1. GeCl$_{4}$ adsorbed on silicon (100)-(2×1) with one OH and one H on every dimer, the OH groups lined up on the same side of the row, coverage 0.85 per nm², reacted: split into GeCl3 (on Si) and Cl (on Si), 1 Ge-Cl bond opened: rev-vdW-DF2//r2SCAN+rVV10 (remark: not checked against measurements; the clean slab may have lower forms; other products may be lower) reaction energy for chemisorption from the gas, with reaction at the surface (negative = exothermic) -1.35 eV
2. α-quartz SiO2 (space group P3221), Sn on Si's site next to interstitial O, charge +2, spin 1, about C1 symmetry, nucleus: O with 2 Si at 1.61 to 1.62 Å, 2.59 Å from the atom with the most spin: PBEsol on HSE06 geometries isotropic hyperfine interaction with the oxygen-17 nucleus -0.88 MHz, oxygen-17 anisotropic hyperfine constant b, defined by A∥ = a + 2b -2.08 MHz, oxygen-17 quadrupole coupling constant (QCC) -5.09 MHz, spin density integrated over the atom's Voronoi cell 0.022 electrons
3. O dangling bond (backed by one Si) with added H near the interface of SiO2 on Si(111), 4.2 Å deep in a-SiO$_{2}$, measured from interface 1: r2SCAN (remark: one site in one model; this method missed its lab check) oxygen-hydrogen bond length, charge state 0 0.959 angstrom, ν̃_harm(O-H), charge state 0 3861 1/cm, anharmonic O-H stretch wavenumber, charge state 0 3699 1/cm, harmonic O–deuterium stretch wavenumber, q = 0 2811 1/cm, anharmonic ν(O-D), q = 0 2724 1/cm
4. bare Cu(111) surface, reaction RuCp2 → C10H9Ru* + H* (by C-H scission; RuCp2 = bis(cyclopentadienyl)ruthenium) at a full inhibitor layer of aniline (bound by aniline → C6H6N* + ½ H2; 5.4 per nm²), less one molecule per cell,, A = 1.48 nm², P = 10 Pa: transition-state theory on r2SCAN+rVV10 (remark: not checked against measurements; a higher saddle may lie on the way; assumes that the H is carried off; with estimated vibrations) log10 of the net rate per site in s⁻¹ at 150 °C, ignoring competing reactions -31.8, log10 of the net rate per site in s⁻¹ at 250 °C, ignoring competing reactions -25.7, log10 of the net rate per site in s⁻¹ at 350 °C, ignoring competing reactions -21.5
5. gas-phase reaction CH3C(O)OH + cyclo[OSiH2OSiH2] → CH3C(O)OSiH2OSiH2OH, second reactant: a molecular model of a siloxane ring of two Si; surface modeled: silica: transition-state theory with Eckart tunneling on PW6B95-D3(BJ)//ωB97X-D3(BJ) (remark: not checked against measurements; overstated, as the saddle lies below the reactants) base-10 logarithm of the limiting high-pressure rate constant k$_{∞}$ in cm³ molecule⁻¹ s⁻¹ at 100 °C -11.1, base-10 logarithm of the limiting high-pressure rate constant k$_{∞}$ in cm³ molecule⁻¹ s⁻¹ at 200 °C -11.8, base-10 logarithm of the limiting high-pressure rate constant k$_{∞}$ in cm³ molecule⁻¹ s⁻¹ at 300 °C -12.3, base-10 logarithm of the limiting high-pressure rate constant k$_{∞}$ in cm³ molecule⁻¹ s⁻¹ at 400 °C -12.6
6. monoclinic zirconium oxide (space group No. 14), gold-for-zirconium substitution (AuZr), lowest-energy structure taken separately for each charge: DD-r2SCAN (remark: not checked against measurements) min eig(P$_{ij}$), elastic dipole tensor, q = -1, E$_{F}$ − E$_{VBM}$ = 0 (positive for expansion) 0.3 eV, intermediate principal component of the defect elastic dipole in charge state -1, Fermi energy at the valence-band maximum, positive for a defect that expands the host 5.1 eV, largest elastic dipole eigenvalue at charge -1, Fermi energy at the valence-band maximum (positive if the lattice expands) 11.5 eV
7. pristine wurtzite ZnO(10-10), C atom (in C2H6N; bonded to 3 H and N; one of 2 alike) of the adsorbed product of the step SiMe3(NMe2) → SiMe3* + NMe2*, θ = 0.75 nm⁻²: HSE06 ΔSCF on r2SCAN+rVV10 geometries (remark: its lab check passed, but had no case like this; the product may have lower forms) carbon 1s ionisation energy referred to the adsorbate-free surface's vacuum level after calibration against a single measured line 290.05 eV
8. indium gallium zinc oxide (InGaZnO$_{4}$) (space group No. 10), lithium-for-zinc substitution (LiZn), Ga and Zn ordered in rows, charge 0, spin 1/2, about C1 symmetry, nucleus: O with 2 Ga at 1.86 to 2.12 Å and 2 Zn at 2.03 to 2.04 Å, 2.64 Å from the atom with the most spin: HSE06 oxygen-17 hyperfine interaction tensor eigenvalue closest to zero 3.91 MHz, ¹⁷O principal hyperfine coupling constant (middle by magnitude) 4.12 MHz, largest-magnitude principal value of the ¹⁷O hyperfine tensor -25.1 MHz, core-polarization contribution to the ¹⁷O isotropic hyperfine coupling constant 8.00 MHz
9. gas-phase reaction GeH4 → GeH2 + H2: ωB97M(2)//PBE0-D3(BJ) (remark: the same calculation in ωB97M-V missed its lab check) enthalpy of activation at 298 K (one step) 216.4 kJ/mol
10. aluminium antimonide (AlSb), germanium-for-aluminum substitution (GeAl), net charge +1 per defect, number density 1 x 10^20/cm^3, scattering by free charge carriers excluded: r2SCAN + T-matrix and Boltzmann transport (remark: this method missed its lab check on dopants that give free carriers) phonon thermal conductivity at room temperature with the defect's mass mismatch but unchanged force constants 47.5 W/(m·K)
11. Zr-Ag compound Zr$_{2}$Ag (space group No. 139), after r2SCAN structural relaxation: r2SCAN + Boltzmann transport with a constant mean free path (remark: not checked against measurements) orbital contribution to the transverse MR ratio (3-axis avg., B·λ = 100 T·nm) 0.86 %, orbital contribution to the transverse MR ratio (3-axis avg., B·λ = 1000 T·nm) 37 %, longitudinal orbital MR (three-axis average, field × mean free path = 100 T nm) 0.53 %, longitudinal orbital MR (three-axis average, field × mean free path = 1000 T nm) 17 %
12. Mo(NMe2)4 adsorbed on Ru(0001), with a full layer of H in fcc hollows, coverage 0.99 per nm², intact: vdW-DF2 (remark: not checked against measurements; at best metastable, as a reacted form is lower in r2SCAN+rVV10) E$_{ad}$ (negative values indicate attraction to the surface) -1.21 eV
13. amorphous mixed oxide of indium, gallium and zinc in the atomic proportions 1:3:2, O atom (bonded to 1 In and 2 Ga; 3.88 Å from the defect) at an O vacancy (charge 0; the missing O was bonded to 3 Ga; nearest metals Ga at 1.4 Å, Ga at 1.7 Å, Ga at 2.1 Å, Ga at 3.5 Å and Ga at 3.5 Å): r2SCAN (remark: such values missed their lab check; a learned potential made the glass) ¹⁷O quadrupole coupling constant (C_Q) 3.25 MHz, η (EFG) 0.36
14. V_O containing one H in amorphous In_3Ga_2Zn_1O_x: HSE06 (relaxed in HSE06) (remark: a learned potential made the glass; not checked against measurements; in r2SCAN it would probably ionise first at some sites) site-to-site spread (SD) of the lowest single-jump barrier, metal-site H to OH, q = +1 0.47 eV, spread (1σ) over sites in the smallest single-hop diffusion barrier of H among the cations, charge state +1 0.69 eV
15. the reaction SiBrI3* → SiBrI2* + I* on Si-terminated NbSi2(10-12): optB88-vdW//rev-vdW-DF2 (remark: the same calculation in rev-vdW-DF2 missed its lab check; it probably has a faster way to split) E$_{a}$ from the adsorbed reactant 0.01 eV, transition-state energy relative to the gas-phase reactant -0.92 eV
16. bare W(110) versus amorphous Si$_{3}$N$_{4}$ with 4.3 NH$_{2}$ and 4.3 NH per nm², initial uptake of HfCl4 after the inhibitor trimethylamine (100 Pa; a full layer wherever it stays), under 10 Pa of precursor: transition-state theory on rev-vdW-DF2//r2SCAN+rVV10 (no better than guessing on published processes) (remark: this method missed its lab check on sticking probabilities; first steps on ideal surfaces, not a film's selectivity; one patch of a glass that a learned potential made; the limits are for a further step that takes 1 s or no time; the slab has a lower form; this approach missed its lab check on selectivity; uptake on Si3N4 may be too high; uptake on W(110) is rough) minimum log10 ratio of the uptake rate on W(110) to that on Si$_{3}$N$_{4}$ at 150 °C -9.7, minimum log10 ratio of the uptake rate on W(110) to that on Si$_{3}$N$_{4}$ at 250 °C -11.3, minimum log10 ratio of the uptake rate on W(110) to that on Si$_{3}$N$_{4}$ at 350 °C -12.3, orders of magnitude by which uptake on W(110) is faster than on Si$_{3}$N$_{4}$ at 150 °C, upper limit -5.0, orders of magnitude by which uptake on W(110) is faster than on Si$_{3}$N$_{4}$ at 250 °C, upper limit -4.9, orders of magnitude by which uptake on W(110) is faster than on Si$_{3}$N$_{4}$ at 350 °C, upper limit -4.8